MgZnW2O8 (P2), +2% biaxial strain in the (001) plane; PET-OMAD-S (machine-learned potential); volume 11 Å³/atom